{"formula": "ZrO2", "sg": "P4_2/nmc", "case": "tetragonal structure, in shear on (011) along [100], other stresses relaxed", "xc": "r²SCAN", "volume change (at 5.2% shear strain) [%]": 1.9, "volume change (at 7% shear strain) [%]": 3.3}
{"formula": "CH3NC(CH3)NCH2 ligand loss from Co(CH3NC(CH3)NCH2)(Me-amd)* to give Co(Me-amd)* and CH3NC(CH3)NCH2* on the Co/Si termination of CoSi(100)", "case": "Me-amd: N,N'-dimethylacetamidinate", "xc": "harmonic transition-state theory on r2SCAN+rVV10//rev-vdW-DF2", "remark": "the same calculation in rev-vdW-DF2 missed its lab check on barriers; the energy of spin polarization is rev-vdW-DF2's; no saddle, and the path may rise further; the slab's lower magnetic state isn't used", "log10 of the forward rate constant in s⁻¹ (200 °C)": 6.5, "log10 of the forward rate constant in s⁻¹ (300 °C)": 7.6, "log10 of the forward rate constant in s⁻¹ (400 °C)": 8.4, "log10 of the backward rate constant in s⁻¹ (300 °C, per site at unit coverages)": 8.4}
{"formula": "dissociation of adsorbed SiF3 into adsorbed SiF2 and F on Mo(110)", "xc": "rev-vdW-DF2", "remark": "this method missed its lab check", "activation barrier from the adsorbed reactant [eV]": 0.57}
{"formula": "hydroxylated (-111) surface of monoclinic HfO2 with 2.3 terminal and 2.3 bridging OH groups per nm²", "case": "Br atom (in Br2HHfO; bonded to Hf, and to Hf of the surface; one of 2 alike) of the adsorbed product of the step O-HfBr3* + H2O → O-HfBr2(OH)* + HBr (earlier: HfBr4 binds at O-H and loses Br as HBr), coverage 0.76 per nm²", "xc": "PBEsol ΔSCF on r2SCAN+rVV10 geometries", "remark": "its lab check passed, but had no case like this; the product may have lower forms", "core-level Br 3d5/2 binding energy (from the vacuum level of the adsorbate-free surface, calibrated to one measured line) [eV]": 73.94}
{"formula": "alpha-quartz SiO2", "case": "lithium interstitial paired with a substitutional boron impurity at the silicon site, charge 0, atom: O with 1 B at 1.52 Å, 1 Si at 1.61 Å and 1 Li at 1.87 Å, 1.5 Å from the defect", "xc": "r2SCAN ΔSCF", "remark": "such values missed their lab check", "core-level O 1s binding-energy shift (relative to the perfect crystal) [eV]": -0.63, "initial-state part of the O 1s shift (relative to the perfect crystal) [eV]": -0.48, "final-state (screening) part of the O 1s shift (relative to the perfect crystal) [eV]": -0.15}
{"formula": "a-InGaZnO4 at a low density of 5.53 g/cm³", "case": "In atom (bonded to 5 O; 3.37 Å from the defect) at interstitial H (charge +1; as a hydroxyl; nearest metals Zn at 2.4 Å, In at 2.6 Å, In at 2.7 Å, Ga at 2.9 Å and In at 3.4 Å)", "xc": "r²SCAN", "remark": "such values missed their lab check, which had only other elements; a learned potential made the glass; includes a lasting rearrangement of the glass", "quadrupole coupling C_Q of ¹¹⁵In [MHz]": 173, "field-gradient asymmetry η": 0.36}
{"formula": "Si(100)-(2×1) with the dangling bond of every dimer atom saturated by one H", "case": "C atom (in CO; bonded to O, and to 2 Si of the surface) of reacted CO (inserted into a surface Si-Si bond), coverage 0.85 per nm²", "xc": "r2SCAN ΔSCF on r2SCAN+rVV10 geometries", "remark": "not checked against measurements; other products may be lower; less sure, as electrons probably drifted into a level that the hole pulls down", "core-level C 1s binding-energy shift (relative to C bonded to O in gaseous CO) [eV]": -6.14, "final-state (screening) part of the C 1s shift (relative to C bonded to O in gaseous CO) [eV]": -5.59}
{"formula": "Al3Sc", "case": "A step (close-packed, with a square microfacet) on the (111) surface, L12 structure, unreconstructed, one layer high, from the vicinal (223) surface with terraces 11.6 Å wide, lowest-energy edge termination in PBEsol at midway chemical potentials, whose least coordinated atom is Sc with 7 neighbours, with 0.33 more Sc atoms per period than the crystal and its terraces would have", "xc": "RPBE on rescaled PBEsol geometries", "remark": "such dipoles came out smaller than the few measured ones", "step dipole moment per period (positive if it lowers the work function) [D]": 0.538}
{"formula": "wurtzite ZnO", "case": "zinc vacancy defect paired with a substitutional lithium impurity at the zinc site, charge -2, spin 1/2, about C1 symmetry, nucleus: O with 4 Zn at 1.97 to 1.99 Å, 3.01 Å from the atom with the most spin", "xc": "r2SCAN on HSE06 geometries", "remark": "in a test radical the isotropic part was over 25% off the all-electron value", "isotropic ¹⁷O hyperfine coupling a [MHz]": -3.90, "axial ¹⁷O hyperfine coupling b (A∥ = a + 2b) [MHz]": -5.54}
{"formula": "the aqueous cleavage of the Sn-O bond of Sn(OH)3-OSn(OH)3 (a cluster model of SnO2) by HF", "case": "4 further explicit waters, etchant at 1 mol/L, an alternative to the lowest path found, a path on which the metal first binds the new group", "xc": "PBE0-D3(BJ)/SMD//B3LYP-D4", "remark": "this method missed its lab check; the metal has fewer neighbors than in many solids, so may react far more easily than its film; the metal may hold too few waters; ωB97M-V's barriers on metals are below measured ones; forms with a further bridge, which can be much lower, were left out", "Gibbs energy barrier at 25 °C (largest rise from the reactants or any minimum reached first) [kJ/mol]": 56.5}
{"formula": "In2O3 (cubic, Ia-3) with a substitutional Hf content of 9.5×10²⁰/cm³ (3.12% of In lattice sites)", "case": "periodic array of neutral dopants, site beside 6 O, at the undoped r2SCAN lattice, site symmetry 2, no spin-orbit coupling", "xc": "HSE06 on r2SCAN geometries", "remark": "not checked against measurements; another form is close in energy, and other methods may prefer it", "number of free electrons per dopant": 1}
{"formula": "clean W(110) surface", "case": "N atom (in C6H18HfN3; bonded to 2 C and Hf, and to W of the surface; one of 2 alike) of the adsorbed product of the step Hf(NMe2)4 → Hf(NMe2)3* + NMe2*, coverage 0.88 per nm²", "xc": "PBEsol ΔSCF on r2SCAN+rVV10 geometries", "remark": "not checked against measurements; the product may have lower forms", "core-level N 1s binding-energy shift (relative to N bonded to 2 C and Hf in gaseous Hf(NMe2)4, after adding the adsorbate-free surface's work function) [eV]": 0.62}
{"formula": "gaseous FeCp(NH2)", "case": "name: amido(cyclopentadienyl)iron", "xc": "ωB97M-V//ωB97X-D3(BJ)", "Fe 3d share of the extra electron's orbital in the relaxed anion [%]": 61, "Fe 4s share of the extra electron's orbital in the relaxed anion [%]": 33, "share of the extra electron's orbital in the relaxed anion that lies outside the free atoms' occupied shells [%]": 5, "root-mean-square radius of the extra electron's orbital in the relaxed anion [Å]": 1.6}
{"formula": "ZrN", "sg": "Fm-3m", "case": "carbon interstitial, most stable site, C takes a site of N and pushes that atom out, C next to 1 N, host N displaced off the lattice sites, C taken from CH4 with release of H2", "xc": "RPBE on rescaled r2SCAN geometries", "remark": "not checked against measurements", "solution energy (without zero-point energy) [eV]": 5.34, "solution energy (with zero-point energy from r2SCAN) [eV]": 4.81}
{"formula": "O interstitial in amorphous In-Zn-O (In:Zn = 1:5)", "case": "at a site where it rests at charge 0 as a peroxide ion, with O bonded to Zn at 1.96 Å, Zn at 2.01 Å, Zn at 2.17 Å, and O bonded to Zn at 2.05 Å, In at 2.20 Å", "xc": "r²SCAN", "remark": "a learned potential made the glass; not checked against measurements, and a related check on crystals missed; one site in one model", "transition level above valence band (0/-2) [eV]": 0.35}
{"formula": "clean Ru(0001) surface", "case": "reaction RuO4 → RuO4* (between the inhibitors) at a full inhibitor layer of hexafluoroacetylacetone (enol) (bound by Hhfac → C5HO2F6* + ½ H2; 2.5 per nm²), 1.57 nm² cell, gas at 10 Pa", "xc": "transition-state theory on optB88-vdW//r2SCAN+rVV10", "remark": "not checked against measurements; from a constrained structure, not a true saddle; the top may be a constrained point on the way into the layer; with estimated vibrations", "log10 of the net rate per site in s⁻¹, ignoring competing reactions (150 °C)": -2.7, "log10 of the net rate per site in s⁻¹, ignoring competing reactions (250 °C)": -2.1, "log10 of the net rate per site in s⁻¹, ignoring competing reactions (350 °C)": -1.6}
{"formula": "bare Cu(111)", "case": "one impact of a neutral 50 eV Ar atom, incident along the normal, aimed at a point 0.1 Å from the highest Cu atom, on a line that passes 0.10 Å from Cu at the top and 1.36 Å from Cu 2.1 Å below the top, slab at 0 K, depths below the host's highest atom, negative above it", "xc": "r2SCAN molecular dynamics", "remark": "one trajectory, not a mean", "kinetic energy of the slab (at 0.8 fs) [eV]": 0.00, "kinetic energy of the slab (at 5 fs) [eV]": 0.00, "kinetic energy of the slab (at 9.2 fs) [eV]": 0.00, "kinetic energy of the slab (at 13.4 fs) [eV]": 0.00, "kinetic energy of the slab (at 17.8 fs) [eV]": 0.73, "kinetic energy of the slab (at 20.9 fs) [eV]": 13.77}
{"formula": "methylated silica glass (SiCOH) with three Si atoms for every two methyl groups (simulation cell Si27C18O45H54)", "case": "reaction Si-O + NH3 → Si-NH2 + H-O of one molecule with one Si-O bond, at one 1.61 Å bond picked as typical, with the attacked Si bonded to 4 O, and the leaving O to 2 Si at an angle of 145° to the bond", "xc": "r2SCAN+rVV10", "remark": "not checked against measurements; the glass is a bond-switching model", "energy of the molecule beside the bond before it reacts (relative to the free gas and the empty glass) [eV]": -0.41}
{"formula": "wurtzite Al0.75Sc0.25N containing 4.17 at.% indium relative to total cations", "case": "stress-free, one quasi-random Al34Sc12In2N48 cell", "xc": "r2SCAN+rVV10", "remark": "this method missed its lab check", "optical permittivity perpendicular to c": 4.88, "optical permittivity along c": 5.10}
{"formula": "MoO2Cl2 adsorbed on Ge(100)-(2×1), with one H on each dimer atom", "case": "coverage 0.78 per nm², reacted: its Mo on 1 Ge, 1 of its O on 1 Ge, inserted into a surface bond, and in the surface 1 Ge-Ge bond opened", "xc": "HSE06-D3//r2SCAN+rVV10", "remark": "not checked against measurements; other products may be lower", "reactive adsorption energy from the gas (negative if exothermic) [eV]": -0.75}
{"formula": "zinc-blende Si0.5Ge0.5", "case": "germanium vacancy defect, an ordered alloy, charge -1, spin 1/2, about Cs symmetry, nucleus: Si with 3 Ge at 2.42 to 2.47 Å, 3.33 Å from the atom with the most spin", "xc": "DD-PBE0 on HSE06 geometries", "remark": "a lower, rearranged state exists; the state is in doubt; the ground state is unsure", "net spin on the atom (in its Voronoi cell) [electrons]": 0.185}
{"formula": "amorphous Al2O3 with 7.2 OH per 100 Å² of surface", "case": "inhibitor layer of (dimethylamino)dimethyl(3,3,3-trifluoropropyl)silane (bound by SiMe2(C2H4CF3)(NMe2) + H* → SiC5H10F3* + C2H7N), 1.11 nm² cell, 0.9 molecules per nm²", "xc": "r2SCAN+rVV10", "remark": "one patch of a glass that a learned potential made; the slab has a lower form", "fraction of the surface covered by the molecules' van der Waals spheres": 0.43, "diameter of the widest opening [Å]": 5.9, "mean height of the molecules' top atoms above the surface [Å]": 3.6}
{"formula": "gaseous Al(C2H5)Br2", "case": "10 Pa in 100 Pa of N2", "xc": "unimolecular rate theory on ωB97M(2)//PBE0-D3(BJ)", "remark": "the same calculation in ωB97M-V missed its lab check on main-group rates", "log10 of the total one-step unimolecular decomposition rate in s⁻¹ (100 °C)": -10.0, "log10 of the total one-step unimolecular decomposition rate in s⁻¹ (200 °C)": -5.2, "log10 of the total one-step unimolecular decomposition rate in s⁻¹ (300 °C)": -2.1, "log10 of the total one-step unimolecular decomposition rate in s⁻¹ (400 °C)": 0.2, "temperature at which the total one-step unimolecular decomposition rate reaches 0.01 s⁻¹ [°C]": 305}
{"formula": "gaseous LiH", "case": "name: lithium hydride", "xc": "binary-encounter-Bethe (BEB) theory on Hartree-Fock orbitals with an ωB97M-V threshold", "remark": "not checked against measurements", "total electron-impact ionization cross section at 70 eV [Å²]": 3.06, "total electron-impact ionization cross section at 100 eV [Å²]": 2.65, "total electron-impact ionization cross section at 200 eV [Å²]": 1.80, "total electron-impact ionization cross section at 500 eV [Å²]": 0.955, "total electron-impact ionization cross section at 1000 eV [Å²]": 0.557}
{"formula": "formation of the InBr2⁺/Cl⁻ ion pair in electron collisions with free InClBr2 molecules", "xc": "r2SCAN-D4//ωB97X-D3(BJ)", "remark": "not checked against measurements", "thermochemical threshold energy at 0 K [eV]": 7.93}
{"formula": "reaction Ir(C2H4)2(Cp)* → Ir(cyclo[CCHCHCHCH])(C2H4)2* + H* on Ir(211)", "xc": "RPBE//rev-vdW-DF2", "remark": "it probably has a faster way to split; no saddle was found on the path", "energy of the proposed path's top above the adsorbed reactant [eV]": 0.47, "energy of the proposed path's top relative to the gas-phase reactant [eV]": -0.44}
{"formula": "Si–Cl bond-breaking reaction of SiCl3-Cl with water in the aqueous phase", "case": "3 further explicit waters, in pure water, associative path", "xc": "r2SCAN-D4/SMD//B3LYP-D4", "remark": "this method missed its lab check", "Gibbs energy of the product complex relative to the separated reactants (25 °C) [kJ/mol]": -43.7}
{"formula": "conversion of MoO(OH)Br2* and H* into MoOBr2* and H2O* over the silicon-terminated (10-11) facet of hexagonal MoSi2", "xc": "RPBE//rev-vdW-DF2", "remark": "this method puts whole depositions too far uphill", "reaction energy (each species adsorbed separately) [eV]": 0.16}
{"formula": "gaseous RhCp(CO)(OH2)", "case": "name: aqua(carbonyl)(cyclopentadienyl)rhodium", "xc": "r2SCAN-D4//ωB97X-D3(BJ)", "remark": "not checked against measurements", "vertical ionization energy [eV]": 6.48, "adiabatic ionization energy [eV]": 6.29, "vertical electron affinity [eV]": 0.36, "adiabatic electron affinity (the anion is in loosely held pieces) [eV]": 1.33}
{"formula": "monoclinic (P21/c) Hf0.5Zr0.5O2 with Sc on 12.5% of the cation sites and compensating vacancies on 3.12% of the O sites", "case": "clamped to the polar phase's (001) plane at -2% biaxial strain, in its own lowest orientation, one quasi-random Hf14Zr14Sc4O62 cell", "xc": "LDA", "remark": "not checked against measurements", "mean static permittivity (at fixed strain)": 16.9, "static permittivity normal to the film (at fixed strain, with its long axis along the film's normal and its twofold axis in the film's plane)": 15.1, "mean optical permittivity": 5.07, "lowest principal static permittivity (at fixed strain)": 14.9, "middle principal static permittivity (at fixed strain)": 17.6, "highest principal static permittivity (at fixed strain)": 18.2}
{"formula": "surface step Al(CH3)2* + CoCl2* → Al(CH3)2Cl* + CoCl* on the Al/Co-terminated (110) face of CoAl", "xc": "harmonic transition-state theory on optB88-vdW//rev-vdW-DF2", "remark": "the same calculation in rev-vdW-DF2 missed its lab check on barriers; the saddle has no imaginary mode on a rigid slab; close to its periodic image, so may depend on the cell's size; a lower path, on which other bonds change too, may exist; the barrier may be too low, as DFT didn't follow the whole path", "log10 of the forward rate constant in s⁻¹ (200 °C, per site at unit coverages)": 8.5, "log10 of the forward rate constant in s⁻¹ (300 °C, per site at unit coverages)": 9.1, "log10 of the forward rate constant in s⁻¹ (400 °C, per site at unit coverages)": 9.5}
{"formula": "4H-SiC", "sg": "P6_3mc", "case": "hydrogen interstitial paired with a carbon antisite on the silicon site, on the quasi-cubic site of Si, net spin 1 μB at charge 0 and 0 μB at charge -1", "xc": "HSE06 + one-dimensional multiphonon theory", "remark": "such values missed their lab check badly, and real capture can be far faster", "direct multiphonon capture cross-section at 300 K (electron capture at charge 0) [cm²]": 3e-14, "direct multiphonon capture cross-section at 150 K (electron capture at charge 0) [cm²]": 4.2e-14, "direct multiphonon capture cross-section at 450 K (electron capture at charge 0) [cm²]": 2.5e-14, "direct multiphonon capture coefficient at 300 K (electron capture at charge 0) [cm³/s]": 5.9e-07, "activation energy of the capture cross-section near 300 K (electron capture at charge 0) [eV]": -0.01}